DFT results

Within TASK, extra O atom at an interstitial site near the amorphous ZrO2/amorphous Al2O3 interface (2.6 Å into the amorphous Al2O3 from interface 2, bonded to 2 Al + 1 O at charge +2, bonded to 3 Al at charge -2) (remark: one site in one model; the defect moves or rebonds away from this site; not converged with the cell's size; its depth differs with its charge; the same calculation in HSE06 missed its lab check) is found to have a defect level (0/-2) above E_V of a-ZrO2 of 1.19 eV.
Within TASK, V_O–H complex near the a-ZrO2/a-SiO2 interface (1.2 Å into the amorphous ZrO2 from interface 1) (remark: one site in one model; a metastable level in HSE06; the passivant doesn't stay bonded at the defect; includes a wider rearrangement of the stack; an unsure charge correction; its depth differs with its charge; the same calculation in HSE06 missed its lab check) is found to have a defect level (+3/+2) above E_V of a-ZrO2 of 4.30 eV.